| Compound | Case | Functional | Remark | r(Cl-Mo) [Å] | Bond length between adsorbate Cl and surface Si [Å] | z coordinate relative to the highest non-hydrogen atom of the slab without adsorbate [Å] |
|---|---|---|---|---|---|---|
| clean Si(100)-p(2×2) surface with asymmetric dimers | Cl atom (bonded to Mo, and to Si of the surface; one of 4 alike) of intact adsorbed MoCl5, surface coverage 0.85 nm⁻² | r²SCAN+rVV10 | may be in another magnetic state; at best metastable, as a reacted form is lower | 2.47 | 2.25 | 1.6 |